Simulation summary

Q: What does r2SCAN ΔSCF give for chlorine substituting for arsenic in cubic GaAs (charge +2, atom: As with 4 Ga at 2.41 to 2.48 Å, 4.1 Å from the defect) (remark: such values missed their lab check; one k-point can split like atoms by about 0.3 eV)?
A: The As 3d core-electron binding energy shift (ΔCEBE) relative to the pristine lattice is 0.54 eV, the initial-state component of the arsenic 3d XPS chemical shift, referenced to the defect-free host is 0.54 eV and the ΔEB(As 3d) due to final-state effects (vs. the pristine host) is 0.00 eV.